Computed values

r2SCAN predicts that MgNpRuO$_{6}$ (No. 163) (remark: the magnetic order is undecided) has a largest atom-resolved magnetic moment of 1.19 μ_B and a magnetisation μ$_{0M}$ of 0.00 T.
r2SCAN+rVV10 predicts that Mn3AlAs3 (P21/m) has a largest atom-resolved magnetic moment of 3.84 μ_B, a magnetisation μ$_{0M}$ of 0.00 T, an absolute spin polarisation at the Fermi level of 0.00 % and an E(lowest non-FM order) − E(FM) of -41 meV per magnetic atom.
r2SCAN+U gives CuMn(CO3)2 (P-1) a largest atom-resolved magnetic moment of 4.24 μ_B, a magnetisation μ$_{0M}$ of 0.47 T and an E(lowest non-FM order) − E(FM) of -27 meV per magnetic atom.
r2SCAN gives Co$_{2}$MnO$_{5}$(OH) (No. 8) (remark: the magnetic order is undecided) a largest atom-resolved magnetic moment of 2.37 μ_B, a magnetisation μ$_{0M}$ of 0.00 T and an E(lowest non-FM order) − E(FM) of -19 meV per magnetic atom.
r2SCAN predicts that Co$_{4}$MnSe$_{8}$ (No. 216) has a largest atom-resolved magnetic moment of 3.73 μ_B, a magnetisation μ$_{0M}$ of 0.14 T, an absolute spin polarisation at the Fermi level of 100 % and an E(lowest non-FM order) − E(FM) of 42 meV per magnetic atom.
r2SCAN gives NaLi2Mn4N3S (P4mm) a largest atom-resolved magnetic moment of 3.53 μ_B, a magnetisation μ$_{0M}$ of 0.00 T, an absolute spin polarisation at the Fermi level of 0.00 % and an E(lowest non-FM order) − E(FM) of -251 meV per magnetic atom.
r2SCAN predicts that RbTiCdAs$_{2}$ (No. 119) (remark: the magnetic order is undecided) has a largest atom-resolved magnetic moment of 0.90 μ_B, a magnetisation μ$_{0M}$ of 0.09 T, an absolute spin polarisation at the Fermi level of 99 % and an E(lowest non-FM order) − E(FM) of 1 meV per magnetic atom.
HSEsol gives Rb2PdCr2Te4 (Fmmm) a largest atom-resolved magnetic moment of 3.61 μ_B and a magnetisation μ$_{0M}$ of 0.00 T.